Computed values

With r2SCAN, we obtain for Li4ZnP2 (R3m) (temperature: 300, carriers: holes, doping: 19) a polar optical phonon scattering rate of holes in the pure crystal at room temperature of 53.0 per ps, an electronic contribution to the dielectric constant as entered in AMSET of 8.2, an ε$_{s}$ (AMSET input) of 16.8, an effective polar optical phonon energy ħω_po of 42 meV and a longitudinal (P-wave) modulus fed into AMSET of 113 GPa.
With AMSET without the carriers' screening of phonons (r2SCAN's bands fitted to HSE06's, with spin-orbit coupling), we obtain for LaInH$_{6}$ (R$\bar{3}$) (temperature: 300, bands: hse06, carriers: holes, doping: 19) a polar optical phonon scattering rate of holes in the pure crystal at room temperature of 8.0 per ps.
Calculations on delafossite CuAlO2 (R-3m) (temperature: 300, bands: hse06, carriers: holes, doping: 19) with AMSET (r2SCAN's bands fitted to HSE06's, with spin-orbit coupling) yield a polar optical phonon scattering rate of holes in the pure crystal at room temperature of 23.4 per ps.
Calculations on GeSiSbP3 (Pnma) (temperature: 300, bands: hse06, carriers: holes, doping: 19) with AMSET without the carriers' screening of phonons (r2SCAN's bands fitted to HSE06's, with spin-orbit coupling) yield a polar optical phonon scattering rate of holes in the pure crystal at room temperature of 8.5 per ps and a Seebeck coefficient calculated with AMSET at room temperature and a hole concentration of 10¹⁹ cm⁻³ of 367 uV/K.